crystal  space group  method  calculated bandgap [eV]
trigonal BaBiPuO6  #163  HSE06 hybrid DFT  2.9
trigonal TlYMo2O8  #164  r2SCAN meta-GGA  4.2
ScVPt2Sn2  Pmn21  r2SCAN meta-GGA  0.4
tetragonal MgAg6Sn2  #136  HSE06 hybrid DFT  0.0